Computed values

* CdCu3Sn2O8 in Imm2: MACE-MPA-0 (machine-learned potential) volume 13 Å³/atom
* Nb3AsP2 in Imm2, -1% axial strain in the [100] direction: DFT-PBE volume 16 Å³/atom
* LaY4N5 in R-3m: SevenNet-0 (machine-learned potential) volume 16 Å³/atom
* Li3SbTe3S in R3m: DFT-PBEsol volume 33 Å³/atom